Ag substituting for In (11-fold site) in ZrPtIn5 [P4/mmm] (1 in 20) was studied in r2SCAN, where its substitution energy equals -0.32 eV.
NiMoO4(110) surface [Cmcm] (9.4 Å slab) was studied in r2SCAN, where its surface energy equals 2.27 J/m².
A Ge-on-Sb substitution in Sb2VO5 [P-1] (1 in every 8 substituted) was studied in RS-DDH, where its net spin moment of the cell equals 1 μB and its largest spin moment on one atom equals 0.984 μB.
Within r2SCAN, the (100) surface of ZrTiN [Pmn21] (7.9 Å film) is found to have a work function of 3.03 eV.
Bi3SbO2S4 [Cm] was studied in WC, where its formation energy equals -0.70 eV per atom.
Within r2SCAN+rVV10, Hf4FeSi(101) surface [P4/mcc] (8.2 Å slab) is found to have a surface energy of 2.33 J/m².
Within HISS+SOC, ScHfIrPd(110) surface [F-43m] (6.9 Å slab) is found to have a calculated band gap of 0.00 eV.
LuFe4B [P6/mmm] was studied in r2SCAN+rVV10, where its density of states within about 0.4 eV of the Fermi level equals 0.479 states/eV per atom, its spin polarisation near the Fermi level equals -29.50 % and its largest spin moment on one atom equals 2.766 μB.